According to transition-state theory on r2SCAN+rVV10, the reaction Si-O + H2S → Si-SH + H-O of one molecule with one Si-O bond in amorphous Si2N2O (at one 1.63 Å bond picked for a low transition state and for a low product, with the attacked Si bonded to 3 O and 1 N, and the leaving O to 2 Si at an angle of 120° to the bond) (remark: not checked against measurements; a learned potential made the glass; may be several orders of magnitude too high; the attacked bond doesn't fully break; no tunnelling or back reaction) has a decadic logarithm of the rate coefficient in s⁻¹ for a molecule in the site neighbouring the bond at 25 °C of 4.0 and a decadic logarithm of the rate in s⁻¹, normalised per bond, with the dissolved molecules in equilibrium with 1 bar of gas at 25 °C of -6.4.

At the HSE06 hybrid DFT level, P42/nmc tetragonal ZrO₂:(Al,H), Al on 6.25% of cation sites, H on 3.12% of anion sites (stress-free, one quasi-random Zr30Al2O62H2 cell) (remark: the same calculation in r2SCAN+rVV10 missed its lab check; the tetragonal cell is distorted, and is tetragonal only on average) shows an εr^S (static, mean) of 35.5, a smallest principal component of the clamped static dielectric tensor of 18.2, a middle eigenvalue of the static dielectric tensor at fixed strain of 29.6 and a highest principal component of the static clamped-strain permittivity of 58.5.